Rb2MnHgCl6 (100) in Fm-3m, No. 225, t_film = 10.8 Å
functional: r2SCAN meta-GGA
remark: not the ground state
largest spin moment on one atom: 4.494 μB

Li2SnF6 (001) in P42/mnm, No. 136, t_film = 18.4 Å
functional: DFT (PBEsol)
calculated band gap: 5.19 eV

Lu2MoWN6 in R3
functional: HSE06 hybrid DFT
energy of mixing from LuWN3 and LuMoN3 in the R3c structure: 3.297 meV/atom

Ni7Cu2 in P-31m
functional: HSE06 hybrid DFT
remark: doubtful: it includes the strain energy of another functional's geometry
formation energy: 0.03 eV/atom

Hf3TiV2Si4Ge2 in Pmm2
functional: TM
remark: doubtful: the cell isn't fully relaxed
volume: 15.4 Å³/atom

BaPbHgO2Br2 in Cm, No. 8, neutral lead vacancy (V(Pb)), supercell of 28 atoms
functional: HSE06 hybrid DFT
mean outward shift of the defect site's first shell of neighbours: 0.358 Å
largest shift of a host atom: 0.551 Å

Rb2In2As2O in C2/m, No. 12
functional: MACE-MPA-0+D3(BJ) (machine-learned potential)
shear modulus (Hill average): 15.68 GPa
Young's modulus (Hill average): 40.60 GPa
Poisson's ratio (Hill average): 0.294
longitudinal speed of sound in a polycrystal: 3.262 km/s
transverse speed of sound in a polycrystal: 1.761 km/s
elastic Debye temperature: 196.1 K

GeSi13C2 in Cm, No. 8, neutral silicon vacancy (V(Si)) (site 8 of 10), supercell of 32 atoms
functional: SG4
density of states within about 0.4 eV of the Fermi level: 0.182 states/eV per atom

yuanjiangite (AuSn), chromium-for-gold substitution (Cr(Au)), 1 of 16 replaced
functional: MACE-MPA-0 (machine-learned potential)
substitution energy: 1.04 eV

Cs2RuCl6 in Fm-3m, (110) surface, 10.7 Å film
functional: HISS
calculated band gap: 2.52 eV

Pt2Ni (001) in I4/mmm, No. 139, t_film = 11.0 Å
functional: r2SCAN meta-GGA
density of states within about 0.2 eV of the Fermi level: 0.903 states/eV per atom
spin polarisation near the Fermi level: -57.41 %
largest spin moment on one atom: 1.115 μB
orbital moment of the most magnetic element: 0.029 μB

Cu2MnGaSe4 in I-42m, No. 121, neutral manganese vacancy (V(Mn)), supercell of 32 atoms
functional: DFT (PBEsol)
mean outward shift of the defect site's first shell of neighbours: -0.162 Å
largest shift of a host atom: 0.163 Å

Ge4Zn2O4Br3Cl in P1, No. 1
functional: GAM
remark: doubtful: it includes the strain energy of another functional's geometry
formation energy: -0.95 eV/atom

Ti2CO, (110) thin film, thickness ~8 Å, V replacing the outermost Ti atoms
functional: r2SCAN meta-GGA
density of states within about 0.2 eV of the Fermi level: 0.343 states/eV per atom
spin polarisation near the Fermi level: 22.92 %
largest spin moment on one atom: 1.497 μB

PbZrSe3 in Pnma, No. 62
functional: SevenNet-l3i5 (machine-learned potential)
volume: 28.3 Å³/atom

CaPdO3 in Cmcm, No. 63
functional: DD-r2SCANH
calculated band gap: 2.05 eV

Ta3VMn2Os2 in I4mm, No. 107
functional: r2SCAN meta-GGA
volume: 14.5 Å³/atom

Zr5C3N2 in R-3m, No. 166, neutral interstitial hydrogen (H(i)), supercell of 40 atoms
functional: DFT (PBEsol)
density of states within about 0.4 eV of the Fermi level: 0.239 states/eV per atom

Pd2B (010) in Pnnm, No. 58, t_film = 7.6 Å
functional: HSEsol
calculated band gap: 0.00 eV

MnZnCr4S8 in I-4m2, No. 119, tin-for-chromium substitution (Sn(Cr)), 1 of 8 replaced
functional: r2SCAN-L
remark: doubtful: the moment doesn't fit the electron count, so bands are partly filled on this k-mesh
net spin moment of the cell: 10.1 μB
largest spin moment on one atom: 4.203 μB

NiAs-type AlP (11-20) in P63/mmc, No. 194, t_film = 8.9 Å
functional: WC
density of states within about 0.4 eV of the Fermi level: 0.223 states/eV per atom

orthorhombic perovskite BaPbO3, neutral antisite lead on the barium sublattice (Pb(Ba)), 30-atom cell, chemical potentials of the pure elements
functional: r2SCAN+SOC
remark: doubtful: it includes the strain energy of another functional's geometry
formation energy: 4.68 eV

orthorhombic perovskite CaCrO3 (001), t_film = 5.2 Å
functional: HSE06 hybrid DFT
remark: not the ground state
electron affinity: 4.06 eV

FeNi6Ge in P4/mmm, Co substituting for Fe, 1 in 4
functional: DFT (PBEsol)
substitution energy: 0.54 eV